LAK with a full core hole on r2SCAN geometries predicts that the mean spectrum of 8 random O atoms in InGaZnO4 quenched into the amorphous state at 270 K ps⁻¹ (defect-free, melt-quenched sample 8, broadened by 1 eV, energy scale aligned to the experimental peak of ZnO) (remark: such values missed their lab check; a learned potential made the glass) has an onset of the O K-edge absorption (where the cross-section reaches 0.25 Mb) of 531.73 eV, a centroid of the O K-edge absorption (over 528 to 548 eV) of 538.31 eV, a peak energy of the O K-edge absorption (1st of 2 peaks) of 533.6 eV and a peak energy of the O K-edge absorption (2nd of 2 peaks) of 537.8 eV.

LAK with a full core hole on r2SCAN geometries gives an O atom (neighbours Zn at 1.88 Å (which has 4 O), Zn at 2.01 Å (5 O), In at 2.12 Å (6 O); 2.95 Å from the defect) at an O vacancy (charge +2; the missing O was bonded to 2 In and 1 Zn; nearest metals In at 2.1 Å, Zn at 2.4 Å, In at 3.0 Å, Zn at 3.0 Å and In at 3.2 Å) in a-In-Zn-O (cation ratio In:Zn = 2:1) (convolved with a 1 eV broadening function, energies calibrated on the observed peak of ZnO) (remark: such values missed their lab check; a learned potential made the glass; includes a lasting rearrangement of the glass) an onset of the O K-edge absorption (where the cross-section reaches 0.25 Mb) of 530.97 eV, a centroid of the O K-edge absorption (over 528 to 548 eV) of 538.44 eV, a peak energy of the O K-edge absorption (1st of 3 peaks) of 533.8 eV, a peak energy of the O K-edge absorption (2nd of 3 peaks) of 539.2 eV and a peak energy of the O K-edge absorption (3rd of 3 peaks) of 544.8 eV.

LAK with a full core hole on r2SCAN geometries predicts that an O atom (neighbours Zn at 1.91 Å (which has 4 O), Ga at 1.91 Å (4 O), Zn at 1.96 Å (4 O), In at 2.26 Å (6 O); 2.78 Å from the defect) at an O vacancy (charge 0; the missing O was bonded to 2 In and 1 Zn; nearest metals In at 2.0 Å, Zn at 2.3 Å, In at 2.6 Å, Zn at 2.6 Å and In at 3.0 Å) in amorphous In-Ga-Zn oxide (In:Ga:Zn = 2:1:3) (1 eV broadening, energy scale calibrated to ZnO's measured peak) (remark: such values missed their lab check; a learned potential made the glass; it may ionize in a larger cell) has an onset of the O K-edge absorption (where the cross-section reaches 0.25 Mb) of 532.25 eV, a centroid of the O K-edge absorption (over 528 to 548 eV) of 538.82 eV, a peak energy of the O K-edge absorption (1st of 3 peaks) of 534.6 eV, a peak energy of the O K-edge absorption (2nd of 3 peaks) of 537.4 eV and a peak energy of the O K-edge absorption (3rd of 3 peaks) of 545.5 eV.

LAK with a full core hole on r2SCAN geometries predicts that an O atom (neighbours Ga at 1.87 Å (which has 4 O), Ga at 1.93 Å (4 O), Ga at 1.95 Å (5 O); 2.26 Å from the defect) at an O vacancy (charge 0; the missing O was bonded to 1 In and 2 Ga; nearest metals Ga at 1.6 Å, Ga at 2.1 Å, In at 2.2 Å, Ga at 3.0 Å and Ga at 3.3 Å) in a-In-Ga-O (cation ratio In:Ga = 1:5) (convolved with a 1 eV broadening function, energies calibrated on the observed peak of ZnO) (remark: such values missed their lab check; a learned potential made the glass) has an onset of the O K-edge absorption (where the cross-section reaches 0.25 Mb) of 532.40 eV, a centroid of the O K-edge absorption (over 528 to 548 eV) of 538.95 eV, a peak energy of the O K-edge absorption (1st of 3 peaks) of 534.6 eV, a peak energy of the O K-edge absorption (2nd of 3 peaks) of 540.2 eV and a peak energy of the O K-edge absorption (3rd of 3 peaks) of 542.7 eV.